Computed values

crystal  space group  case  theory  remark  net spin moment of the cell [μB]  largest spin moment on one atom [μB]
cadmium manganese bromide CdMn2Br6  -  Se_Br center in a sheet, 1 in 24  r2SCAN+rVV10  -  39  4.604
In3PAs2  P6_3mc  neutral V_P center, 36-atom cell  GGA-PBEsol  doubtful  0.333  0.019
Sr2LaSbO6  P21/c  neutral Sr vacancy, 40-atom cell  optB88-vdW  -  2  0.225
Ni2GeO4  I4_1/amd  Si_Ge center, 1 in 4  SOGGA  -  16  1.544
Mg2CdZnO4  Pm  Ag substituting for Cd (site 1 of 2), 1 in 4  r²SCAN  -  1  0.328
beryllium oxide BeO  P4_2/mnm  Ru_Be center, 1 in 16  GGA-PBEsol  doubtful: the cell isn't fully relaxed  2  1.425
Cs3Li2Br5  Imm2  neutral Cs vacancy (site 2 of 2), 30-atom cell  r2SCAN+D4  doubtful: the moment doesn't fit the electron count, so bands are partly filled on this k-mesh  0.667  0.112
manganese oxide MnO2  Pnnm  neutral F_i center, 24-atom cell  HSE  -  1  2.882